Calculated properties

GaN, Mg–Mn defect pair (MgGa–MnGa), charge 0, spin 3/2, about Cs symmetry, nucleus: Ga with 4 N at 1.93 to 2.01 Å, 3.18 Å from the atom with the most spin by r²SCAN on HSE06 geometries => quadrupole coupling eQVzz/h of ⁶⁹Ga 18.1 MHz, net spin on the atom (in its Voronoi cell) 0.006 electrons